Calculated properties

Within GFN1-xTB (tight binding), Al incorporated on the Sn sublattice (Al_{Sn}) in SnSi7 [P3m1, #156] (site fraction 1/4) is found to have a density of states within about 0.4 eV of the Fermi level of 0.134 states/eV per atom.
RhCoCuNi [Pmm2, #25] was studied in DFT-PBE, where its density of states within about 0.4 eV of the Fermi level equals 1.287 states/eV per atom, its spin polarisation near the Fermi level equals -52.41 %, its largest spin moment on one atom equals 1.890 μB and its energy of mixing from RhCo2Ni and RhCu2Ni in the Pmm2 structure equals 67.92 meV/atom.
Cd incorporated on the Al sublattice (Cd_{Al}) in Hf5Al2C3 [C2/m, #12] (site fraction 1/6) was studied in DFT-PBE, where its density of states within about 0.4 eV of the Fermi level equals 0.338 states/eV per atom.
Within MS2, TiTaSi2 [R-3m] is found to have a density of states within about 0.4 eV of the Fermi level of 0.532 states/eV per atom.